compound	space group	system	method	remark	result
indium sesquioxide	#206	bixbyite (Ia-3), shear system (011)[1$\bar{1}$1] with the other five stress components relaxed	DFT-PBEsol	-	shear stress based on instantaneous area at a shear strain γ of 21% 11.2 GPa; shear stress based on instantaneous area at a shear strain γ of 24.5% 11.9 GPa; shear stress based on instantaneous area at a shear strain γ of 28% 11.6 GPa
amorphous-phase Ga$_{2}$O$_{3}$	-	O atom (bonded to 4 Ga; 3.76 Å from the defect) at interstitial H (charge +1; as a hydroxyl; nearest metals Ga at 2.4 Å, Ga at 2.4 Å, Ga at 2.6 Å, Ga at 2.7 Å and Ga at 3.4 Å)	LAK on r2SCAN geometries	such values missed their lab check; a learned potential made the glass; the sign means little, as η is near 1	¹⁷O quadrupole coupling constant (C_Q) -2.51 MHz
zinc-blende gallium(III) arsenide	#216	H interstitial neighboring S replacing As, total magnetic moment 0 μB for q = +2 and 1 μB for q = +1, metastable configuration at q = +2	DD-r2SCAN	one charge is never the lowest (negative U); the pair isn't bound at some charges; such values missed their lab check	vertical photoluminescence energy for electron capture at charge +2 0.28 eV; vertical photoionization energy for hole emission from charge state +2 1.07 eV
amorphous ternary oxide containing gallium and zinc in a mole ratio of 5 to 1	-	Zn atom (bonded to 4 O; 3.14 Å from the defect) at interstitial H (charge +1; as a hydroxyl; nearest metals Ga at 2.3 Å, Zn at 2.3 Å, Ga at 2.6 Å, Ga at 2.7 Å and Ga at 2.8 Å)	DFT (r2SCAN)	not checked against measurements; a learned potential made the glass; includes a lasting rearrangement of the glass; without the cell's charged background, about 0.2 eV higher per unit of positive charge; with the core hole its sign may differ	Zn 1s binding energy shift in the initial-state approximation, relative to the Zn mean in the pristine film -0.37 eV; initial-state Zn 1s core-level binding energy shift relative to the same atom in the defect-free structure -0.03 eV
clean In$_{0.5}$Ga$_{0.5}$As(110) surface	-	O atom (bonded to H and C; donating an H bond to O) of intact adsorbed acetylacetone (enol), adsorbate coverage of 0.69 per nm²	PBEsol ΔSCF on r2SCAN+rVV10 geometries	not checked against measurements; the alloy is an ordered stand-in; less sure, as electrons probably drifted into a level that the hole pulls down	core-electron binding-energy shift of O 1s relative to O bonded to H and C in Hacac vapour -0.29 eV
the reaction CHC(O)CCHCHC* → CCHCHCCO* + CH* on Pt(111)	-	-	optB88-vdW//rev-vdW-DF2	the same calculation in rev-vdW-DF2 missed its lab check	activation energy from the adsorbed reactant 0.98 eV
WSi$_{2}$N$_{4}$ homobilayer, layers parallel, sliding from AbBcBbA BcCaCcB into AbBcBbA CaAbAaC stacking	-	-4% equibiaxial strain, bottom-up stacking notation, uppercase anions	optB86b-vdW	not checked against measurements	lattice const. (fixed to the 1L value at this strain) 2.792 Å; change in the electrostatic potential offset (upper vacuum plateau minus lower) -175.3 mV; magnitude of ΔP_2D/2 on switching (out-of-plane dipole per unit area) 0.776 pC/m; maximum shear stress along the interlayer sliding path 392 MPa; monolayer (1L) 2D stiffness C11 703.8 N/m; monolayer (1L) 2D stiffness C12 235.2 N/m
oxidative addition reaction IrH(PF$_{3}$)$_{3}$ + CH$_{3}$CH$_{2}$I → IrH(C$_{2}$H$_{5}$)I(PF$_{3}$)$_{3}$ in the gas phase	-	-	r2SCAN-D4//ωB97X-D3(BJ)	the same calculation in ωB97M-V missed its lab check on activation energies; backside and radical paths weren't searched	activation enthalpy ΔH‡ at 298 K for the singlet pathway from isolated reactants 52.7 kJ/mol